Task: estimate the PET-OMAD-S+D3(BJ) (machine-learned potential) result for Mg replacing Cd (Mg(Cd)) (next to 3 S and 1 Se) in Cd₂Zn₃SSe₄ (#160) (1-in-8 replacement).
Answer: ΔE_sub -1.6 eV